Compound; Space group; System; Functional; Remark; Surface energy [J/m2]
VNbO4; P-421m; (100) surface, 9.4 Å film; DFT-LDA; doubtful: it includes the strain energy of another functional's geometry; 1.42
(001) orthorhombic FeSb₂ surface; Pnnm, No. 58; 6.2 Å slab; GGA-PBEsol; doubtful; 1.29
HfTiSi2; Pmn21; (100) surface, 7.4 Å film; GGA-PBEsol; -; 2.14
(010) orthorhombic TiMoCo surface; Ima2, No. 46; 8.8 Å slab; MACE-MPA-0 (machine-learned potential); -; 2.56
Al2NP; R3m; (11-20) surface, 6.9 Å film; PBE+D3(BJ); doubtful: it includes the strain energy of another functional's geometry; 0.79
NiSi2; Fm-3m; (111) surface, 18.7 Å film; GGA-PBE; doubtful: it includes the strain energy of another functional's geometry; 1.01
CoAs; Pnma; (010) surface, 7.0 Å film; DFT-LDA; doubtful: it includes the strain energy of another functional's geometry; 1.64
(001) TiSi2-type TiGe₂ surface; -; 4.4 Å slab; PET-OMAD-S (machine-learned potential); -; 1.49
(112̄0) rhombohedral CoAuTl₂Al₂ surface; R3̄m, No. 166; 8.4 Å slab; GGA-PBEsol; doubtful: it includes the strain energy of another functional's geometry; 1.09
(101̄0) trigonal MnFeTe₂ surface; P3̄m1, No. 164; 7.0 Å slab; MACE-MPA-0 (machine-learned potential); -; 0.30
(110) tetragonal MgPb surface; P4/mmm, No. 123; 15.7 Å slab; GGA-PBEsol; doubtful: it includes the strain energy of another functional's geometry; 0.54
(001) rock-salt AgCl surface; Fm3̄m, No. 225; 10.9 Å slab; PET-MAD-S 1.6+D3(BJ) (machine-learned potential); -; 0.36